PtNi<sub>2</sub>Cu<sub>5</sub> in Pbam, #55, Co<sub>Ni</sub>, 1 out of 8 by r²SCAN => lattice constant a 5.111 Å, lattice constant b 10.21 Å, lattice constant c 3.605 Å, mean distance from the doped site to its 12 nearest neighbours 2.565 Å, change in volume per atom 0.532 %
WReSe4 in Pmmn by r2SCAN+D3(BJ) => lattice constant a 3.259 Å, lattice constant b 13.09 Å, lattice constant c 5.737 Å, density 9.306 g/cm³, mean distance to the nearest neighbour 2.503 Å, mean spacing of the layers 6.546 Å
Ca<sub>3</sub>Cu<sub>3</sub>Zn<sub>8</sub> in C2/m, #12 by r²SCAN => lattice constant a 13.24 Å, lattice constant b 9.120 Å, lattice constant c 4.271 Å
Y3Sc3IrTe2 in P31m by r²SCAN => lattice constant a 7.985 Å, lattice constant c 4.002 Å